With r2SCAN+rVV10, we obtain for the Fm$\bar{3}$m TaN (100)/I4/mmm Ba$_{2}$ZrO$_{4}$ (001) interface, coincidence cell 2 (remark: this method failed a lab check: work of separation) a work of interfacial separation of 0.861 J/m^2.

Calculations on the amorphous Al$_{2}$Ge$_{2}$O$_{7}$–GaN interface with r2SCAN with hybrid band edges (remark: a learned potential made the glass; this method failed a lab check: barrier for electrons) yield a conduction band offset (barrier for electrons) of 1.81 eV.